Computed values

Ge1 O8 Zr3 [I-42m] by DFT-r2SCAN → formation energy -3.27 eV per atom
F2 O8 Sb2 Sn3 [P21/c] by HSE06+D3 → formation energy -1.75 eV per atom
MoSi62Sb [R3m] by DFT-r2SCAN → formation energy 0.06 eV per atom
Pb2Hf4O11 [P-1] by DFT-r2SCAN → formation energy -2.93 eV per atom
O1 Sn2 [Ibam] by DFT-r2SCAN → formation energy -0.64 eV per atom
B3 Fe1 [C2/m] by DFT-r2SCAN → formation energy -0.09 eV per atom
Eu2 O24 Sr21 [P2/m] by DFT-r2SCAN → formation energy -2.98 eV per atom
Al1 As1 Ca2 O6 [P21/c] by DFT-r2SCAN → formation energy -2.72 eV per atom
Ta2 W7 [P-1] by DFT-r2SCAN → formation energy -0.08 eV per atom
HfSi5N8 [C2/m] by DFT-HSE06 → formation energy -1.22 eV per atom
Ge3 Te5 [P-3m1] by DFT-r2SCAN → formation energy 0.05 eV per atom
Ag1 Pd1 Pt1 [P-3m1] by DFT-r2SCAN → formation energy -0.03 eV per atom